Computed values

- gas-phase TS for protolytic formation of Nb(CH3O)4Cl from Nb(CH3O)5 and HCl with release of CH3OH, singlet-state reaction: ωB97X-D3(BJ) length of the Nb-O bond being cleaved 2.13 Å, Mayer bond order of the scissile niobium–oxygen bond 0.49, length of the H-Cl bond being cleaved 1.65 Å, Mayer bond order of the scissile hydrogen–chlorine bond 0.50, Nb-Cl distance (forming bond) 3.91 Å, Mayer bond order between the bond-forming Nb and Cl atoms 0.09
- the second transition state in the aqueous cleavage of the Nb-O bond of NbO(OH)2-ONbO(OH)2 (a cluster model of Nb2O5) by HF, 3 further explicit waters, etchant at 1 mol/L, a path on which the metal first binds the new group; at this point: Nb-O breaks: B3LYP-D4/C-PCM interatomic distance r(Nb-O) for the bond to the departing group 3.098 Å, magnitude of the imaginary vibrational frequency 82 cm-1